DFT results

Calculations on InBPSb in R3m, #160 (+1.5% biaxial strain in the (0001) plane) with GGA-PBEsol yield a longitudinal speed of sound in a polycrystal of 4.960 km/s, a transverse speed of sound in a polycrystal of 2.921 km/s and an elastic Debye temperature of 343.9 K.